First-principles data

- MoSi2 (P63/mmc, No. 194): HSE06 with spin-orbit coupling narrowing of HSE06's band gap by spin-orbit coupling 0.00 eV